When Co$_4$MoNb (space group F-43m) is calculated with MACE-MPA-0 (machine-learned potential), the mixing energy relative to NbCo$_2$ and MoCo$_2$ in the Fd-3m structure is -3.716 meV/atom.